Calculated properties

crystal  case  theory  remark  As–P stretching force constant for the 4 nearest P neighbors [eV/Å²]
GaP  As incorporated on the Ga sublattice (AsGa), neutral charge state  DFT-PBEsol  from a small supercell, whose images affect the defect strongly; the force constants are rough  4.2